Computed values

According to hybrid DFT (HSE06), NbW3 [No. 71] (under 4 GPa pressure) (remark: without LO-TO splitting) has a maximum zone-center phonon frequency (no LO-TO splitting) of 276 cm-1.
According to DFT-PBEsol, SrCa3Te2S2 [Cmmm] has a mean atomic volume of 28 Å³/atom.
According to hybrid DFT (HSE06), ZnYSn2 [No. 139] has a calculated electronic band gap of 0.0 eV.
According to vdW-DF3-opt2, In2Al2NP3 [No. 5] has a mean atomic volume of 20 Å³/atom.
At the DFT-PBEsol level, Ta3MoAu2 [No. 38] shows a formation energy from the elements of -0.1 eV per atom.
According to PBEsol+D3(BJ), ordered Mg0.5Zn0.5S [No. 115] (+2% equibiaxial strain in (001)) has a calculated electronic band gap of 2.4 eV.
According to OFR2, HfZrPtTe4S2 [Cm] has an electronic DOS in a window of about ±0.4 eV centered on the Fermi energy of 0.339 states/eV per atom.
According to DFT (r2SCAN), BaY [No. 187] has an electronic DOS in a window of about ±0.2 eV centered on the Fermi energy of 1.788 states/eV per atom, a mean Fermi velocity ⟨vF⟩ of 2.047 10⁵ m/s, a direction-averaged Drude plasma frequency of 2.767 eV, an unscreened plasma energy in the basal plane of 2.927 eV, a Drude plasma frequency for light polarized along c of 2.416 eV and a ⟨ρλ⟩ (orientational average) of 16.78 10⁻¹⁶ Ω m².
According to DFT (r2SCAN), GeSi2 [No. 164] (-3% equibiaxial strain in (0001)) (remark: without LO-TO splitting) has a maximum zone-center phonon frequency (no LO-TO splitting) of 528 cm-1.
At the r2SCAN+SOC level, BaSr5Ga6 [No. 8] shows a mean atomic volume of 35 Å³/atom.
At the hybrid DFT (HSE06) level, Ti2ZrS5Se [No. 156] shows a calculated minimum direct band gap of 0.528 eV.
According to DFT (r2SCAN), La4Ga2Sn3Ge3 [C2] has an average distance from the Sn site to its 3 nearest neighbors of 2.745 Å.